Au replacing Cu (site 1 of 2) in Cu6GaZn (#187) (1 in 18) was studied in DFT (r2SCAN), where its lattice constant a equals 5.178 Å, its lattice constant c equals 4.241 Å, its mean distance from the doped site to its 12 nearest neighbours equals 2.648 Å and its change in volume per atom equals 2.462 %.